## Mg2FeIr4Ge3 (P-4m2)
PET-OMat-S (machine-learned potential) results
volume: 17.1 Å³/atom

## SnIn6Te10 (R-3m, #166), on the lattice of SnSb6Te10
rVV10 results
density of states within about 0.4 eV of the Fermi level: 0.430 states/eV per atom

## MnPtPdNi (P2/m, #10)
r2SCAN+rVV10 results
net moment: 1.34 μB/atom

## Ta3V3N10 (Amm2, #38), +0.5% biaxial strain in the (001) plane
DFT-HSE06 results
calculated band gap: 1.39 eV